Calculated properties

CsCl-type RuSi (Pm-3m), (110) surface / PET-MAD / machine learning force field (MLFF) energy of nondissociative H₂ adsorption at MLFF-relaxed geometries: -0.47 eV
Ga₂Si₂O₇ (P2₁/c) / DFT-r2SCAN / K_0: 130 GPa